First-principles data

At the PBE level, Sc$_3$TaO$_7$ (Cmmm, orthorhombic) shows a hole mass (harmonic mean over directions) of 0.714 m_e.